Computed values

Calculations on CSi6Sn (P3m1) with r2SCAN yield an a-axis lattice constant of 3.749 Å and a lattice parameter c of 12.62 Å. Calculations on ordered TaW0.5Mo0.5 (F-43m) with r2SCAN yield an a-axis lattice constant of 6.438 Å. With r2SCAN, we obtain for Zn substituting for Al (site 4 of 6) in Al3As2Sb (P1) (1 in 12) an a-axis lattice constant of 4.052 Å, a unit-cell parameter b of 7.220 Å, a lattice parameter c of 10.95 Å, an average distance from the dopant site to its 4 nearest neighbors of 2.520 Å and a ΔV_atom/V_atom of -0.575 %. With r2SCAN, we obtain for substitutional lithium on the beryllium site (LiBe) in Be2F8NaRb3 (P-3m1) (with 12.5% lithium) an a-axis lattice constant of 5.753 Å, a lattice parameter c of 7.470 Å, an average distance from the dopant site to its 4 nearest neighbors of 1.865 Å and a ΔV_atom/V_atom of 1.333 %. With r2SCAN, we obtain for substitutional scandium on the tantalum site (ScTa) (6-fold site) in C2Ta3 (R-3m) (1 out of 21) an a-axis lattice constant of 3.140 Å, a lattice parameter c of 22.43 Å, an average distance from the dopant site to its 6 nearest neighbors of 2.270 Å and a ΔV_atom/V_atom of 0.405 %. Calculations on HfSe4Ta (P-3m1) with r²SCAN+D3(BJ) yield an a-axis lattice constant of 3.620 Å and a lattice parameter c of 24.88 Å. Calculations on substitutional zirconium on the tungsten site (ZrW) in Mo3TaW (I4mm) (1 out of 5) with r2SCAN yield an a-axis lattice constant of 3.189 Å, a lattice parameter c of 16.00 Å, an average distance from the dopant site to its 8 nearest neighbors of 2.794 Å and a ΔV_atom/V_atom of 1.117 %. Calculations on substitutional phosphorus on the oxygen site (PO) in paratellurite (O2Te) (with 3.12% phosphorus) with r2SCAN yield an a-axis lattice constant of 4.902 Å, a lattice parameter c of 7.774 Å, an average distance from the dopant site to its 2 nearest neighbors of 2.508 Å and a ΔV_atom/V_atom of 3.294 %.